DFT results

schafarzikite-type ZnSb2O4 by HSE06 hybrid DFT => calculated bandgap 3.56 eV
NaYSnO4 (sodium yttrium tin oxide) (space group Pnma) by r²SCAN+rVV10 => calculated bandgap 3.50 eV
LiMnPd14S16 (lithium manganese palladium sulfide) (space group Cm) by HSE06 hybrid DFT => calculated bandgap 0.94 eV
orthorhombic BiSbSe3 (space group Pnma) by HSE06 hybrid DFT => calculated bandgap 1.39 eV
MgZn4S5 (space group Pmn21) by HSE06 hybrid DFT => calculated bandgap 3.40 eV
Mg2Zn2Ta2O9 (magnesium zinc tantalum oxide) (space group P-3c1) by DD-r²SCANH with spin-orbit coupling => calculated bandgap 6.48 eV
Zn2PtO4 (zinc platinum oxide) (space group P4122) by HSE06 hybrid DFT => calculated bandgap 3.54 eV
Cd3I5 (cadmium iodide) (space group P3m1) by DD-RSH-CAM with spin-orbit coupling => calculated bandgap 3.26 eV